Formula & Symmetry & System & Theory & Remark & Result \\
\hline
4H-SiC & P6$_{3}$mc & [0001]–[1$\bar{1}$00] shear strain: +1.5% & PBEsol & - & wavenumber of the lowest-lying optical phonon at the Brillouin zone centre (negative if imaginary) 187.9 cm^-1 \\
Al$_{3}$IrRh$_{2}$ & P4/mmm & - & PBEsol & - & wavenumber of the lowest-lying optical phonon at the Brillouin zone centre (negative if imaginary) 103.3 cm^-1; ρ$_{ab}$ (phonon-limited, 300 K) 5.050 μΩ cm; c-axis resistivity due to electron-phonon scattering at room temperature 4.883 μΩ cm; λ 0.111; electron mean free path at room temperature 59.37 nm \\
MgGeN$_{2}$ & R$\bar{3}$m & (10$\bar{1}$0) plane strained biaxially by +1.5% & r2SCAN & - & wavenumber of the lowest-lying optical phonon at the Brillouin zone centre (negative if imaginary) 194.3 cm^-1; average lattice thermal conductivity at room temperature 16.58 W/(m·K); lattice contribution to the thermal conductivity normal to the c axis at room temperature 18.61 W/(m·K); lattice thermal conductivity parallel to c (300 K) 12.50 W/(m·K); isotopically pure lattice thermal conductivity κ$_{pure}$ at room temperature, averaged over x, y and z 17.37 W/(m·K) \\
SnAu$_{2}$Br$_{6}$ & R$\bar{3}$ & under 4 GPa & HSE06+D3 & - & wavenumber of the lowest-lying optical phonon at the Brillouin zone centre (negative if imaginary) 36.61 cm^-1 \\
CaRh2GaSi & I4mm & - & HSE06 & - & wavenumber of the lowest-lying optical phonon at the Brillouin zone centre (negative if imaginary) 158.6 cm^-1 \\
GaIn$_{3}$N$_{2}$As$_{2}$ & Cm & (010) biaxial strain, ε$_{∥}$ = +1%, ε$_{⊥}$ = 0 & PBEsol & - & wavenumber of the lowest-lying optical phonon at the Brillouin zone centre (negative if imaginary) 45.56 cm^-1 \\
Ca$_{4}$PCl$_{5}$ & C2/m & - & PBEsol & - & wavenumber of the lowest-lying optical phonon at the Brillouin zone centre (negative if imaginary) 56.54 cm^-1; orientationally averaged electronic relative permittivity ε$_{r}$,∞ 3.649; static refractive index n(0) averaged over directions 1.910 \\
HfZnCu$_{2}$S$_{4}$ & I$\bar{4}$2m & - & r2SCAN & - & wavenumber of the lowest-lying optical phonon at the Brillouin zone centre (negative if imaginary) 66.57 cm^-1; orientationally averaged electronic relative permittivity ε$_{r}$,∞ 7.479; static refractive index n(0) averaged over directions 2.735 \\
LaLi$_{3}$Sb$_{2}$ & P$\bar{3}$m1 & - & SevenNet-l3i5 (machine-learned potential) & - & wavenumber of the lowest-lying optical phonon at the Brillouin zone centre (negative if imaginary) 68.74 cm^-1 \\
CdSr$_{2}$O$_{3}$ & Imm2 & (001) plane strained biaxially by +2.4% & SevenNet-l3i5 (machine-learned potential) & - & wavenumber of the lowest-lying optical phonon at the Brillouin zone centre (negative if imaginary) 86.41 cm^-1 \\
InAl3N2As2 & Cm & - & MACE-MPA-0 (machine-learned potential) & doubtful: it relaxed to a cell whose proportions differ from the given one's by over 8% & wavenumber of the lowest-lying optical phonon at the Brillouin zone centre (negative if imaginary) 31.97 cm^-1 \\
CsBrF$_{2}$ & R$\bar{3}$m & - & r2SCAN & - & wavenumber of the lowest-lying optical phonon at the Brillouin zone centre (negative if imaginary) 73.81 cm^-1; orientationally averaged electronic relative permittivity ε$_{r}$,∞ 2.591; static refractive index n(0) averaged over directions 1.610; optical anisotropy Δn (n$_{e}$ − n$_{o}$) 0.225 \\